Simulation summary

a-SiO$_2$ (4.1 OH/nm²), band of the Si-H stretch of SiH3 bonded to O (the lower in wavenumber of 2 such; one mode per cell) at the reacting site after the step O-H* + SiH3(NiPr2) → O-SiH3* + HNiPr2, cell area 1.5 nm² by r2SCAN+rVV10 (remark: not checked against measurements; one small patch, and a learned potential made the glass; the product may have lower forms) → infrared intensity (per cell, field normal to the surface) 6.2 km/mol
H-terminated Si(100)-(2×1) (one H per dimer atom), band of the bend of SiH bonded to three Si (4 modes per cell) at the reacting site after the step Si-H* + RuCp2 → Si-Ru(C5H5)* + CpH, cell area 1.2 nm² by GGA-PBEsol (remark: not checked against measurements; the product may have lower forms) → infrared intensity (per cell, field normal to the surface) 0.6 km/mol
NH$_2$/NH-terminated β-Si$_3$N$_4$(0001) (6.0 NH$_2$ nm⁻², 6.0 NH nm⁻²), band of the symmetric N-H stretch of NH2 bonded to Hf and Si (one mode per cell) at the reacting site after the step N-H* + Hf(NMe2)4 → N-Hf(NMe2)3* + HNMe2, cell area 1.5 nm² by GGA-PBEsol (remark: not checked against measurements; the product may have lower forms; rough, from few k-points) → infrared intensity (per cell, summed over both in-plane directions) 24 km/mol
hydroxylated α-Al$_2$O$_3$(0001) (15.3 bridging OH/nm²), band of the O-H stretch of hydrogen-bonded OH bonded to two Al (one mode per cell) at the reacting site before the step O-H* + MoF6 → O-MoF5* + HF, cell area 1.4 nm² by GGA-PBEsol (remark: not checked against measurements) → infrared intensity (per cell, field normal to the surface) 0.3 km/mol